Fe4YLu in F-43m
functional: GGA-PBE
net spin moment: 1.04 Bohr magnetons per atom

WSSe, nanosheet
functional: HSEsol
theoretical E_g: 2.14 eV

Mg3ZnO4 in P4/mmm
functional: HSE06@PBE
theoretical E_g^dir: 5.619 eV

AlPdLi2 in F-43m
functional: vdW-DF2
lowest Γ-point phonon frequency excluding acoustic modes (imaginary reported as negative): 154.8 cm-1